DFT results

Crystal; Symmetry; System; Method; Remark; Electron band mass [mₑ]
LiLa2AuO2TeS; No. 6; superlattice with 2/2 periodicity; DFT (PBEsol); -; 0.34
ordered GaTe0.5S0.5; No. 186; -; optPBE-vdW; -; 0.19
Sc2SeSF2; P4mm; 1 + 1 superlattice; r2SCAN meta-GGA; -; 0.50
CdZn5Se3S3; No. 146; superlattice with 2/2 periodicity; DFT-LDA; -; 0.12
RbScSe2; No. 160; -; revTPSS; -; 0.77
LiAuP2; No. 9; -; r2SCAN meta-GGA; -; 0.40
CsSbS2; No. 160; -; r2SCAN meta-GGA; -; 0.25
Ba2BiSbO6; No. 8; superlattice with 2/2 periodicity; MVS; -; 0.28
ordered RuPSe0.5S0.5; No. 7; superlattice with 2/2 periodicity; r2SCAN meta-GGA; -; 1.19
ordered Sc0.5Al0.25Ga0.25N; No. 6; superlattice with 3/3 periodicity; r2SCAN meta-GGA; -; 0.35
Ca2MgH6; No. 164; -; DFT-LDA; doubtful; 0.43
Sc2C3N6; No. 12; -; r2SCAN meta-GGA; -; 0.85